1. delta-vanadyl phosphate: DFT-r2SCAN valence-band separation E_v1 − E_v2 0.00 eV